r2SCAN predicts that an In atom (neighbours O at 2.04, 2.15, 2.17, 2.21 and 2.27 Å; nearest metal Ga at 2.97 Å; 2.4 Å from the defect) at an O vacancy (charge +2; the missing O was bonded to 2 In and 1 Ga; nearest metals In at 2.3 Å, Ga at 2.3 Å, In at 2.4 Å, Ga at 3.2 Å and In at 3.4 Å) in a-InGaO (In:Ga = 3:1) (remark: such values missed their lab check, which had only other elements; a learned potential made the glass; includes a lasting rearrangement of the glass) has a quadrupole coupling C_Q of ¹¹⁵In of 347 MHz and a field-gradient asymmetry η of 0.57.
HSE06 on r2SCAN geometries gives an In atom (bonded to 6 O; 3.18 Å from the defect) at interstitial H (charge -1; as a hydroxyl; nearest metals In at 2.7 Å, In at 2.8 Å, In at 2.9 Å, In at 3.2 Å and In at 3.7 Å) in amorphous In2O3 (remark: such values missed their lab check, which had only other elements; a learned potential made the glass; metals trap two of the electrons, and in HSE06 such forms are almost never as stable as charge +1) a quadrupole coupling C_Q of ¹¹⁵In of 184 MHz.
LAK on r2SCAN geometries predicts that an In atom (bonded to 6 O; 3.13 Å from the defect) at interstitial H (charge -1; as a hydroxyl; nearest metals In at 2.5 Å, Ga at 2.7 Å, In at 2.8 Å, In at 2.8 Å and Ga at 2.9 Å) in a-InGaO (In:Ga = 2:1) (remark: such values missed their lab check, which had only other elements; a learned potential made the glass; it may ionize in a larger cell; metals trap two of the electrons, and in HSE06 such forms are almost never as stable as charge +1; includes a lasting rearrangement of the glass) has a quadrupole coupling C_Q of ¹¹⁵In of -170 MHz.
LAK on r2SCAN geometries gives an In atom (bonded to 6 O; to 5 O without the defect; 3.54 Å from the defect) at interstitial H (charge +1; as a hydroxyl; nearest metals Zn at 2.5 Å, In at 2.6 Å, In at 2.6 Å, In at 3.3 Å and Zn at 3.4 Å) in amorphous mixed oxide of indium, gallium and zinc in the atomic proportions 4:1:1 (remark: such values missed their lab check, which had only other elements; a learned potential made the glass; the sign means little, as η is near 1) a quadrupole coupling C_Q of ¹¹⁵In of 223 MHz.
r2SCAN predicts that an In atom (bonded to 6 O; to 5 O without the defect; 2.75 Å from the defect) at interstitial H (charge -1; as a hydroxyl; nearest metals Zn at 2.4 Å, Zn at 2.7 Å, Zn at 2.7 Å, In at 2.8 Å and In at 2.9 Å) in a-InZnO (In:Zn = 1:3) (remark: such values missed their lab check, which had only other elements; a learned potential made the glass; it may ionize in a larger cell; metals trap two of the electrons, and in HSE06 such forms are almost never as stable as charge +1; includes a lasting rearrangement of the glass) has a quadrupole coupling C_Q of ¹¹⁵In of 94 MHz and a field-gradient asymmetry η of 0.89.
LAK on r2SCAN geometries gives an In atom (bonded to 5 O; 3.40 Å from the defect) at an O vacancy (charge 0; the missing O was bonded to 2 In and 1 Zn; nearest metals In at 1.2 Å, In at 2.1 Å, Zn at 2.2 Å, Zn at 3.1 Å and In at 3.4 Å) in amorphous In-Zn oxide (In:Zn = 5:1) (remark: such values missed their lab check, which had only other elements; a learned potential made the glass) a quadrupole coupling C_Q of ¹¹⁵In of 311 MHz.
HSE06 on r2SCAN geometries gives an In atom (bonded to 5 O; to 6 O without the defect; 2.67 Å from the defect) at an O vacancy (charge +2; the missing O was bonded to 2 In and 2 Zn; nearest metals Zn at 2.1 Å, In at 2.4 Å, Zn at 2.5 Å, In at 2.7 Å and In at 3.2 Å) in a-InZnO (In:Zn = 2:1) (remark: such values missed their lab check, which had only other elements; a learned potential made the glass; the sign means little, as η is near 1) a quadrupole coupling C_Q of ¹¹⁵In of 165 MHz.
HSE06 on r2SCAN geometries gives an In atom (bonded to 5 O at 2.09 to 2.23 Å) in amorphous mixed oxide of indium, gallium and zinc in the atomic proportions 3:2:1 (sample 6, generated by quenching, no defect introduced) (remark: such values missed their lab check, which had only other elements; a learned potential made the glass) a quadrupole coupling C_Q of ¹¹⁵In of -198 MHz.
HSE06 on r2SCAN geometries predicts that an In atom (neighbours O at 2.18, 2.20, 2.21, 2.23 and 2.33 Å; H at 1.89 Å; nearest metal Zn at 2.99 Å; 1.89 Å from the defect) at an O vacancy holding one H (charge +1; as H on metal; the missing O was bonded to 3 In; nearest metals In at 2.1 Å, In at 2.2 Å, In at 2.6 Å, Ga at 2.7 Å and Ga at 3.2 Å) in amorphous In-Ga-Zn oxide (In:Ga:Zn = 2:1:3) (remark: such values missed their lab check, which had only other elements; a learned potential made the glass) has a quadrupole coupling C_Q of ¹¹⁵In of 161 MHz and a field-gradient asymmetry η of 0.59.
r2SCAN predicts that an In atom (bonded to 5 O at 2.08 to 2.28 Å) in amorphous mixed oxide of indium, gallium and zinc in the atomic proportions 3:1:1 (sample 8, generated by quenching, no defect introduced) (remark: such values missed their lab check, which had only other elements; a learned potential made the glass) has a quadrupole coupling C_Q of ¹¹⁵In of 196 MHz and a field-gradient asymmetry η of 0.34.
r2SCAN predicts that an In atom (bonded to 6 O; 3.77 Å from the defect) at an O vacancy holding one H (charge -1; as H on metal; the missing O was bonded to 1 In and 2 Ga; nearest metals In at 1.8 Å, Ga at 2.0 Å, Ga at 2.2 Å, Ga at 3.3 Å and Ga at 3.5 Å) in a-InGaO (In:Ga = 1:5) (remark: such values missed their lab check, which had only other elements; a learned potential made the glass; metals trap two of the electrons, and in HSE06 such forms are almost never as stable as charge +1) has a quadrupole coupling C_Q of ¹¹⁵In of -184 MHz and a field-gradient asymmetry η of 0.77.
r2SCAN gives an In atom (bonded to 5 O; 2.56 Å from the defect) at an O vacancy holding one H (charge -1; as H on metal; the missing O was bonded to 1 In and 3 Zn; nearest metals Zn at 2.2 Å, Zn at 2.2 Å, Zn at 2.2 Å, In at 2.3 Å and Zn at 2.7 Å) in a-InZnO (In:Zn = 1:1) (remark: such values missed their lab check, which had only other elements; a learned potential made the glass; it may ionize in a larger cell; metals trap two of the electrons, and in HSE06 such forms are almost never as stable as charge +1) a quadrupole coupling C_Q of ¹¹⁵In of 263 MHz and a field-gradient asymmetry η of 0.06.
LAK on r2SCAN geometries gives an In atom (bonded to 5 O and 1 H; to 5 O without the defect; 2.24 Å from the defect) at interstitial H (charge -1; as H on metal; nearest metals In at 1.9 Å, Zn at 2.0 Å, In at 2.2 Å, In at 3.2 Å and In at 3.2 Å) in amorphous In-Zn oxide (In:Zn = 1:2) (remark: such values missed their lab check, which had only other elements; a learned potential made the glass; usually not the lowest form at this charge) a quadrupole coupling C_Q of ¹¹⁵In of -230 MHz.
LAK on r2SCAN geometries predicts that an In atom (bonded to 5 O and 1 H; to 6 O without the defect; 2.00 Å from the defect) at an O vacancy holding one H (charge -1; as H on metal; the missing O was bonded to 1 In, 1 Ga and 2 Zn; nearest metals Zn at 1.9 Å, Zn at 2.0 Å, Ga at 2.2 Å, In at 2.2 Å and Ga at 3.4 Å) in amorphous In-Ga-Zn oxide (In:Ga:Zn = 1:4:1) (remark: such values missed their lab check, which had only other elements; a learned potential made the glass; metals trap two of the electrons, and in HSE06 such forms are almost never as stable as charge +1; includes a lasting rearrangement of the glass) has a quadrupole coupling C_Q of ¹¹⁵In of 244 MHz.
HSE06 on r2SCAN geometries predicts that an In atom (bonded to 4 O at 2.03 to 2.18 Å) in amorphous In-Ga-Zn oxide (In:Ga:Zn = 2:1:2) (defect-free, quenched sample 6) (remark: such values missed their lab check, which had only other elements; a learned potential made the glass) has a quadrupole coupling C_Q of ¹¹⁵In of 251 MHz.
LAK on r2SCAN geometries predicts that an In atom (bonded to 4 O; to 5 O without the defect; 2.14 Å from the defect) at an O vacancy with one H 2.7 Å away (charge -1; as H on metal; the missing O was bonded to 3 In; the metals nearest to the vacant site are Ga at 1.6 Å, In at 2.1 Å, In at 2.1 Å, In at 2.2 Å and In at 3.9 Å) in amorphous mixed oxide of indium, gallium and zinc in the atomic proportions 10:1:1 (remark: such values missed their lab check, which had only other elements; a learned potential made the glass; it may ionize in a larger cell; metals trap two of the electrons, and in HSE06 such forms are almost never as stable as charge +1) has a quadrupole coupling C_Q of ¹¹⁵In of 208 MHz.
HSE06 on r2SCAN geometries predicts that an In atom (bonded to 5 O; to 6 O without the defect; 2.15 Å from the defect) at an O vacancy (charge 0; the missing O was bonded to 1 In, 1 Ga and 1 Zn; nearest metals Ga at 1.4 Å, Zn at 1.6 Å, In at 2.1 Å, Zn at 3.3 Å and Zn at 3.4 Å) in amorphous mixed oxide of indium, gallium and zinc in the atomic proportions 5:1:3 (remark: such values missed their lab check, which had only other elements; a learned potential made the glass) has a quadrupole coupling C_Q of ¹¹⁵In of 266 MHz.
r2SCAN gives an In atom (bonded to 5 O; 3.64 Å from the defect) at interstitial H (charge +1; as a hydroxyl; nearest metals Zn at 2.4 Å, In at 2.5 Å, In at 2.6 Å, In at 2.7 Å and In at 3.0 Å) in amorphous mixed oxide of indium, gallium and zinc in the atomic proportions 5:1:6 (remark: such values missed their lab check, which had only other elements; a learned potential made the glass; the structure isn't a minimum in HSE06) a quadrupole coupling C_Q of ¹¹⁵In of 234 MHz and a field-gradient asymmetry η of 0.79.
LAK on r2SCAN geometries predicts that an In atom (bonded to 6 O; 3.81 Å from the defect) at interstitial H (charge -1; as H on metal; nearest metals Zn at 1.6 Å, In at 2.0 Å, Zn at 2.7 Å, Zn at 2.8 Å and Zn at 3.1 Å) in amorphous mixed oxide of indium, gallium and zinc in the atomic proportions 4:2:3 (remark: such values missed their lab check, which had only other elements; a learned potential made the glass; usually not the lowest form at this charge; includes a lasting rearrangement of the glass) has a quadrupole coupling C_Q of ¹¹⁵In of 115 MHz.
r2SCAN gives an In atom (bonded to 5 O at 2.09 to 2.18 Å) in a-InGaO (In:Ga = 1:1) (sample 6, generated by quenching, no defect introduced) (remark: such values missed their lab check, which had only other elements; a learned potential made the glass) a quadrupole coupling C_Q of ¹¹⁵In of -121 MHz and a field-gradient asymmetry η of 0.72.
r2SCAN predicts that an In atom (bonded to 5 O at 2.07 to 2.26 Å) in a-InZnO (In:Zn = 1:5) (sample 6, generated by quenching, no defect introduced) (remark: such values missed their lab check, which had only other elements; a learned potential made the glass) has a quadrupole coupling C_Q of ¹¹⁵In of -156 MHz and a field-gradient asymmetry η of 0.82.
HSE06 on r2SCAN geometries gives an In atom (bonded to 5 O and 1 H; to 5 O without the defect; 1.95 Å from the defect) at interstitial H (charge -1; as H on metal; nearest metals Ga at 1.9 Å, In at 1.9 Å, Ga at 3.0 Å, Ga at 3.2 Å and Ga at 3.3 Å) in amorphous mixed oxide of indium, gallium and zinc in the atomic proportions 2:3:1 (remark: such values missed their lab check, which had only other elements; a learned potential made the glass; usually not the lowest form at this charge) a quadrupole coupling C_Q of ¹¹⁵In of 222 MHz.
LAK on r2SCAN geometries predicts that an In atom (bonded to 6 O; to 7 O without the defect; 2.38 Å from the defect) at an O vacancy (charge +2; the missing O was bonded to 2 In and 2 Ga; nearest metals Ga at 2.3 Å, In at 2.4 Å, Ga at 2.4 Å, In at 2.4 Å and Ga at 3.3 Å) in a-InGaO (In:Ga = 1:2) (remark: such values missed their lab check, which had only other elements; a learned potential made the glass) has a quadrupole coupling C_Q of ¹¹⁵In of 124 MHz.
LAK on r2SCAN geometries gives an In atom (bonded to 5 O; to 6 O without the defect; 3.84 Å from the defect) at an O vacancy with one H 2.1 Å away (charge -1; as H on metal; the missing O was bonded to 2 In and 1 Ga; the metals nearest to the vacant site are Ga at 1.5 Å, In at 1.7 Å, In at 2.3 Å, Ga at 3.8 Å and In at 3.9 Å) in amorphous mixed oxide of indium, gallium and zinc in the atomic proportions 2:1:1 (remark: such values missed their lab check, which had only other elements; a learned potential made the glass; metals trap two of the electrons, and in HSE06 such forms are almost never as stable as charge +1) a quadrupole coupling C_Q of ¹¹⁵In of 268 MHz.